Computed values

DFT-r2SCAN run on YbCrMnP₂ [I4̄m2] finished: absolute local spin moment on Yb including SOC = 0.15 μB, absolute local spin moment on Cr including SOC = 2.63 μB, absolute local spin moment on Mn including SOC = 3.34 μB, net spin magnetic moment including spin–orbit interaction = 0.81 μB per formula unit
DFT-r2SCAN run on Yb5CuSn3 [P63/mcm] finished: magnetic moment = 0.00 Bohr magnetons per atom
DFT-r2SCAN run on BaPt5Si2 [Immm] finished: CIELAB lightness = 78, a* = 0.00, yellowness (b*) = 4, CIELAB chroma = 4
DFT-r2SCAN run on Hf₃Ir₂PdAl₃ [P6̄2m] finished: 400–700 nm absorption cross section per volume of a sphere in water in the small-particle limit = 12 μm²/μm³, 700–1350 nm absorption cross section per volume of a sphere in water in the small-particle limit = 4.4 μm²/μm³